Simulation summary

## potassium astatide (Fm-3m)
r2SCAN+D3(BJ)-ATM results
ΔHf: -1.7 eV atom⁻¹